Calculated properties

Compound; Case; Method; Remark; Result
amorphous HfO2 with 6.7 OH per nm², carrying the product of O-H* + CoCp2 → O-Co(C5H5)* + CpH; reaction Co(C5H5)* + H2 → CoH* + CpH, 1.19 nm² cell; rev-vdW-DF2//r²SCAN+rVV10; "not checked against measurements; one patch of a glass that a learned potential made; the precursor's own reaction is doubtful; the reference surface relaxed to a lower form"; "adsorbed-product state energy with respect to the isolated reactants 0.57 eV; reaction energy from the separated reactants to the separated products 2.38 eV; energy of desorption of the volatile product 1.80 eV"
bare TiN(100); "reaction [CHO2]* + Mo(CO)6 → [CHO2]Mo(CO)5* + CO at a full inhibitor layer of HCOOH (bound by HCOOH → CHO2* + ½ H2; 5.6 per nm²), less one molecule per cell,, 1.78 nm² cell"; r²SCAN+rVV10; not checked against measurements; "adsorbed-product state energy with respect to the isolated reactants 0.22 eV; reaction energy from the separated reactants to the separated products 0.49 eV"
amorphous SiO2 with 4.1 OH/nm²; "reaction O-[C3H9Si]* + LaCp3 → O-La(C5H5)2* + [C3H9Si]C5H5 (LaCp3 = tris(cyclopentadienyl)lanthanum) at a full inhibitor layer of (dimethylamino)trimethylsilane (bound by SiMe3(NMe2) + H* → SiC3H9* + C2H7N; 2.8 per nm²), in-plane cell area 1.45 nm²"; optB88-vdW//r²SCAN+rVV10; "not checked against measurements; one patch of a glass that a learned potential made; the slab has a lower form"; "adsorbed-product state energy with respect to the isolated reactants 0.46 eV; reaction energy from the separated reactants to the separated products 0.51 eV"
pristine Ru(0001); "reaction [C6H5FN]* + Ru(tmm)(CO)3 → [C6H5FN]Ru(tmm)(CO)2* + CO (Ru(tmm)(CO)3 = tricarbonyl(trimethylenemethane)ruthenium) at a full inhibitor layer of FC6H4NH2 (bound by FC6H4NH2 → C6H5NF* + ½ H2; 2.5 per nm²), less one molecule per cell,, in-plane cell area 1.57 nm²"; optB88-vdW//r²SCAN+rVV10; not checked against measurements; "adsorbed-product state energy with respect to the isolated reactants -1.06 eV; reaction energy from the separated reactants to the separated products 0.62 eV"
pristine W(110); "reaction C8H20NSi* → CH2* + C7H18NSi* at a full inhibitor layer of butyl(dimethylamino)dimethylsilane (bound by SiMe2(nBu)(NMe2) → SiC8H20N* + ½ H2; 2.0 per nm²), in-plane cell area 1.48 nm²"; r²SCAN+rVV10; "this method missed its lab check on layers' densities and losses; the products may lie far above their lowest places"; energy of reaction to the adsorbed products -0.92 eV
a-MoO3 surface (4.1 OH nm⁻²) representing the native oxide of molybdenum; reaction Ru(cymene)(chd) → Ru(cymene)* + chd (Ru(cymene)(chd) = (1,3-cyclohexadiene)(p-cymene)ruthenium), in-plane cell area 1.46 nm²; optB88-vdW//r²SCAN+rVV10; "not checked against measurements; one patch of a glass that a learned potential made"; reaction energy from the separated reactants to the separated products -0.86 eV